{"formula": "Ag4Fe2Sn2Se7S", "sg": "Pm", "xc": "PBEsol", "calculated band gap [eV]": 0.00}
{"formula": "Mg3Zn4Te7", "sg": "Cm", "case": "on the lattice of Cd3Zn4Te7", "xc": "HSE06", "calculated smallest direct gap [eV]": 2.458, "shear modulus (Hill average) [GPa]": 18.51, "Young's modulus (Hill average) [GPa]": 48.01, "Poisson's ratio (Hill average)": 0.296, "longitudinal speed of sound in a polycrystal [km/s]": 3.725, "transverse speed of sound in a polycrystal [km/s]": 2.004}
{"formula": "Al2Li3La", "sg": "P6/mmm", "case": "under uniaxial strain of -0.5% in the [11-20] direction", "xc": "MACE-MPA-0 (machine-learned potential)", "volume [Å³/atom]": 20.7}
{"formula": "Bi2Ba2O7", "sg": "C2/m", "case": "-3.6% biaxial (010) strain at constant perpendicular cell length", "xc": "r²SCAN", "energy relative to the unstrained cell [meV/atom]": 24.63, "mean in-plane stress, positive in tension [GPa]": -5.099}
{"formula": "Cu3Pt2Co2", "sg": "C2/m", "case": "-0.75% isotropic strain within the (001) plane", "xc": "PBEsol", "lattice constant a [Å]": 10.84, "lattice constant b [Å]": 2.634, "lattice constant c [Å]": 6.413, "density [g/cm³]": 13.50, "mean distance to the nearest neighbour [Å]": 2.508, "shortest distance from Cu to its first shell of neighbours [Å]": 2.506}
{"formula": "C7H8Se", "sg": "P21", "xc": "r2SCAN+D3(BJ)", "remark": "without LO-TO splitting", "highest zone-center phonon [cm-1]": 3194}
{"formula": "ZnFe2Mn", "sg": "P4/mmm", "xc": "HSE06", "magnetic moment [μB/atom]": 1.18}
{"formula": "NaBaHfNbO6", "sg": "F-43m", "xc": "LDA", "remark": "doubtful: it includes the strain energy of another functional's geometry", "formation energy [eV/atom]": -3.28}
{"formula": "HgZn3S3Te", "sg": "R3m", "case": "-1.6% biaxial strain in the (0001) plane", "xc": "r²SCAN", "strain normal to the (0001) plane [%]": 1.017}
{"formula": "UBa2P2O10", "sg": "C2/m", "xc": "HSE06+BSE", "remark": "doubtful", "binding energy of the lowest direct exciton [eV]": 2.714, "energy of the lowest bright exciton [eV]": 3.500}
{"formula": "WC-type RuB", "case": "at p = 4.5 GPa", "xc": "HSE06", "density of states within about 0.2 eV of the Fermi level [states/eV per atom]": 0.185, "mean Fermi velocity [10⁵ m/s]": 9.647}
{"formula": "IrPtAg3Al5", "sg": "P4mm", "xc": "HSEsol", "calculated band gap [eV]": 0.00}
{"formula": "RhIrCr2Hf4", "sg": "P4/mmm", "xc": "SevenNet-l3i5 (machine-learned potential)", "bulk modulus [GPa]": 162}
{"formula": "Rb2TeO2F4", "sg": "I4/m", "case": "-2.25% strain along the [100] axis, no transverse cell relaxation", "xc": "HSE06", "calculated smallest direct gap [eV]": 5.398, "median energy of the optical transitions [eV]": 15.03, "energy relative to the unstrained cell [meV/atom]": 1.010, "uniaxial stress, positive in tension [GPa]": -0.564}
{"formula": "COTe", "sg": "R3m", "xc": "LDA", "elastic constant C13 [GPa]": 3.30, "elastic constant C33 [GPa]": 60.62, "elastic constant C44 [GPa]": 4.50, "Poisson's ratio (Hill average)": 0.258}
{"formula": "Bi2Si3O9", "sg": "P63/m", "case": "at p = 4 GPa", "xc": "PBEsol", "hole mass (harmonic mean over directions) [m_e]": 1.476}